Computed values

am-InGaZnO4, Ga atom (bonded to 4 O; 3.75 Å from the defect) at an O vacancy holding one H (charge -1; as H on metal; the missing O was bonded to 3 In and 1 Ga; nearest metals Ga at 2.0 Å, Ga at 2.2 Å, In at 2.3 Å, In at 2.3 Å and In at 2.9 Å)
functional: LAK on r2SCAN geometries
remark: such values missed their lab check; a learned potential made the glass; metals trap two of the electrons, and in HSE06 such forms are almost never as stable as charge +1; includes a lasting rearrangement of the glass
quadrupole coupling C_Q of ⁷¹Ga: 15.2 MHz